Calculated properties

TaCaO₂N in I4/mcm / r²SCAN / volume 12.1 Å³ per atom
Pb₂MnAlO₈B₂ in P2₁/c / r²SCAN+U / volume 12.1 Å³ per atom
Tl₅NaBr₆ in C2/m / r²SCAN+rVV10 / volume 34.0 Å³ per atom
Bi₂SnZn in I4̄2d / r²SCAN+rVV10 / volume 34.1 Å³ per atom